* Ca2Mg2Si3Ge3 in Pm: r²SCAN+D3(BJ) ΔH_mix relative to CaMgSi3 (Pmn21) and CaMgGe3 (Pmn21) -35.33 meV/atom